{"compound": "the reaction CH3C(CH2)CH2* → tmm* + H* on Al-terminated Ni2Al3(10-11)", "system": "tmm: trimethylenemethane", "method": "harmonic transition-state theory on rev-vdW-DF2", "remark": "this method missed its lab check on barriers", "log10(kf/s⁻¹) at 200 °C": 4.8, "log10(kf/s⁻¹) at 300 °C": 6.3, "log10(kf/s⁻¹) at 400 °C": 7.3, "log10(k_rev/s⁻¹) at 300 °C, per site at unit coverages": 1.0}
{"compound": "reaction IrCp(CO)2* → IrCp(CO)* + CO* on Ir(111) precovered with 1.9 (Cp) per nm²", "system": "surface cell area 1.61 nm²", "method": "harmonic transition-state theory on r²SCAN+rVV10//rev-vdW-DF2", "remark": "the same calculation in rev-vdW-DF2 missed its lab check on clean surfaces' barriers; an adsorbate's ring lies on the surface, and has nearly left its metal; the layer has a lower arrangement that the search missed; may be too fast, as any rise to the separated fragments isn't counted", "log10(kf/s⁻¹) at 200 °C": 12.6, "log10(kf/s⁻¹) at 300 °C": 12.9, "log10(kf/s⁻¹) at 400 °C": 13.1}
{"compound": "CH3CH(CH3)NCHCHNC(CH2)CH3(ads) → CH3CH(CH3)NCH(ads) + CH3C(CH2)NCH(ads) on NiSi(010) (Ni–Si termination, axis order b < a < c)", "method": "harmonic transition-state theory on r²SCAN+rVV10//rev-vdW-DF2", "remark": "the same calculation in rev-vdW-DF2 missed its lab check on barriers; the saddle has no imaginary mode on a rigid slab", "log10(kf/s⁻¹) at 200 °C": -1.5, "log10(kf/s⁻¹) at 300 °C": 1.1, "log10(kf/s⁻¹) at 400 °C": 2.9, "log10(k_rev/s⁻¹) at 300 °C, per site at unit coverages": -1.9, "log10 of the reactive sticking coefficient at 300 °C": 0.0}
{"compound": "*CH3OH → *CH2OH + *H on C2H5*-precovered Ru(10-15), 5.9 C2H5* nm⁻²", "system": "surface cell area 1.35 nm²", "method": "harmonic transition-state theory on optB88-vdW//rev-vdW-DF2", "remark": "the same calculation in rev-vdW-DF2 missed its lab check on clean surfaces' barriers; the layer has a lower arrangement that the search missed; the barrier may be too high, as the path starts above the reactants' lowest state; the layer rearranges into a higher form than its reference, and a lower one may exist; the search may have missed a lower arrangement of the layer", "log10(kf/s⁻¹) at 200 °C": 0.7, "log10(kf/s⁻¹) at 300 °C": 2.7, "log10(kf/s⁻¹) at 400 °C": 4.1, "common logarithm of the reaction probability per surface collision from the gas phase at 300 °C, layer blocking not included": -10.1}
{"compound": "MoBr4(a) → MoBr3(a) + Br(a) on the Mo(110) surface with a preadsorbed hydrogen density of 10.7 atoms/nm²", "system": "surface cell area 1.12 nm²", "method": "harmonic transition-state theory on rev-vdW-DF2", "remark": "this method missed its lab check on clean surfaces' barriers; it may split as it lands; may be too fast, as any rise to the separated fragments isn't counted", "log10(kf/s⁻¹) at 200 °C": 5.5, "log10(kf/s⁻¹) at 300 °C": 6.7, "log10(kf/s⁻¹) at 400 °C": 7.5}
{"compound": "elementary step CHCCHCHCHC* + * → CCHCHCHC* + CH* on Pt(111)", "method": "harmonic transition-state theory on rev-vdW-DF2", "remark": "this method missed its lab check on barriers", "log10(kf/s⁻¹) at 200 °C": 1.9, "log10(kf/s⁻¹) at 300 °C": 3.9, "log10(kf/s⁻¹) at 400 °C": 5.3, "log10(k_rev/s⁻¹) at 300 °C, per site at unit coverages": -1.3}
{"compound": "reaction Al(C2H5)3* → Al(C2H5)2* + C2H5* on Al-terminated RuAl(100) precovered with 7.4 CO per nm²", "system": "surface cell area 1.07 nm²", "method": "harmonic transition-state theory on RPBE//rev-vdW-DF2", "remark": "the layer rearranges into a lower form than its reference; the barrier may be too high, as the path starts above the reactants' lowest state; the surface itself rearranges; the layer rearranges into a higher form than its reference, and a lower one may exist; an earlier saddle may be higher; may be too fast, as any rise to the separated fragments isn't counted; the reactant is unbound in this method, so this means little", "log10(kf/s⁻¹) at 200 °C": -3.4, "log10(kf/s⁻¹) at 300 °C": -0.7, "log10(kf/s⁻¹) at 400 °C": 1.3}
{"compound": "cyclo[C(CHCO)CHCHCHCH]* → cyclo[C(CH)CHCHCHCH]* + CO* on the Rh(100) surface", "method": "harmonic transition-state theory on RPBE//rev-vdW-DF2", "log10(kf/s⁻¹) at 200 °C": 9.8, "log10(kf/s⁻¹) at 300 °C": 10.5, "log10(kf/s⁻¹) at 400 °C": 11.0, "log10(k_rev/s⁻¹) at 300 °C, per site at unit coverages": 2.5}
{"compound": "HfH(NH)* dissociation into HfH* and NH* on the Hf/N-terminated HfN(100) surface", "method": "harmonic transition-state theory on r²SCAN+rVV10//rev-vdW-DF2", "remark": "the same calculation in rev-vdW-DF2 missed its lab check on barriers", "log10(kf/s⁻¹) at 200 °C": -13.5, "log10(kf/s⁻¹) at 300 °C": -9.0, "log10(kf/s⁻¹) at 400 °C": -5.7, "log10(k_rev/s⁻¹) at 300 °C, per site at unit coverages": 9.8}
{"compound": "the reaction SiH3Cl* → SiH2Cl* + H* on Si-terminated IrSi(011) (axes b < a < c) precovered with 4.4 PF3 per nm²", "system": "1.57 nm² cell", "method": "harmonic transition-state theory on r²SCAN+rVV10//rev-vdW-DF2", "remark": "the same calculation in rev-vdW-DF2 missed its lab check on clean surfaces' barriers", "log10(kf/s⁻¹) at 200 °C": 10.5, "log10(kf/s⁻¹) at 300 °C": 10.5, "log10(kf/s⁻¹) at 400 °C": 10.6, "log10(k_rev/s⁻¹) at 300 °C, per site at unit coverages": 3.6}
{"compound": "SiH2(a) → SiH(a) + H(a) on CoSi2(110)-Co/Si", "method": "harmonic transition-state theory on rev-vdW-DF2", "remark": "this method missed its lab check on barriers; the saddle has no imaginary mode on a rigid slab", "log10(kf/s⁻¹) at 200 °C": 12.9, "log10(kf/s⁻¹) at 300 °C": 12.9, "log10(kf/s⁻¹) at 400 °C": 12.9, "log10(k_rev/s⁻¹) at 300 °C, per site at unit coverages": 9.7}
{"compound": "the reaction AlCl3* → AlCl2* + Cl* on Al/Cu-terminated η2-CuAl(001) (axes b < c < a)", "method": "harmonic transition-state theory on r²SCAN+rVV10//rev-vdW-DF2", "remark": "the same calculation in rev-vdW-DF2 missed its lab check on barriers", "log10(kf/s⁻¹) at 200 °C": 4.9, "log10(kf/s⁻¹) at 300 °C": 6.3, "log10(kf/s⁻¹) at 400 °C": 7.2, "log10(k_rev/s⁻¹) at 300 °C, per site at unit coverages": 8.3, "log10 of the reactive sticking coefficient at 300 °C": 0.0}
{"compound": "COH* → CO* + H* step on ZrSi2(021) with Si termination and axes c < a < b", "method": "harmonic transition-state theory on RPBE//rev-vdW-DF2", "log10(kf/s⁻¹) at 200 °C": 6.7, "log10(kf/s⁻¹) at 300 °C": 7.7, "log10(kf/s⁻¹) at 400 °C": 8.4, "log10(k_rev/s⁻¹) at 300 °C, per site at unit coverages": -1.2}
{"compound": "reaction Co(tmeda)Cl2* → Co(CH3N(CH2)CH2CH2N(CH3)CH3)Cl2* + H* on Co/Si-terminated CoSi(100) precovered with 14.1 Si per nm²", "system": "1.56 nm² cell, tmeda: tetramethylethylenediamine", "method": "harmonic transition-state theory on r²SCAN+rVV10//rev-vdW-DF2", "remark": "the same calculation in rev-vdW-DF2 missed its lab check on clean surfaces' barriers; the surface itself rearranges; an adsorbed state may be short-lived; the energy of spin polarization is rev-vdW-DF2's; the slab's lower magnetic state isn't used; may be too fast, as any rise to the separated fragments isn't counted", "log10(kf/s⁻¹) at 200 °C": -2.6, "log10(kf/s⁻¹) at 300 °C": 0.4, "log10(kf/s⁻¹) at 400 °C": 2.5}
{"compound": "the reaction Ti(N(CH3)2)4* → Ti(N(CH3)2)3* + N(CH3)2* on Si-terminated C54-TiSi2(111) precovered with 5.5 I per nm²", "system": "1.82 nm² cell", "method": "harmonic transition-state theory on RPBE//rev-vdW-DF2", "remark": "the barrier may be too high, as the path starts above the reactants' lowest state; the layer rearranges into a higher form than its reference, and a lower one may exist; may be too fast, as any rise to the separated fragments isn't counted; the reactant is unbound in this method, so this means little", "log10(kf/s⁻¹) at 200 °C": -0.8, "log10(kf/s⁻¹) at 300 °C": 1.1, "log10(kf/s⁻¹) at 400 °C": 2.4}
{"compound": "Ta(CH3O)(NH2)* + H* → Ta(NH2)* + CH3OH* on the N-terminated ε-TaN(10-11) surface", "method": "harmonic transition-state theory on RPBE//rev-vdW-DF2", "remark": "the saddle is only one stage's, and another may be higher; DFT didn't follow the whole path", "log10 of the forward rate constant in s⁻¹ at 200 °C, per site at unit coverages": -20.0, "log10 of the forward rate constant in s⁻¹ at 300 °C, per site at unit coverages": -14.2, "log10 of the forward rate constant in s⁻¹ at 400 °C, per site at unit coverages": -10.1, "log10(k_rev/s⁻¹) at 300 °C, per site at unit coverages": 5.9}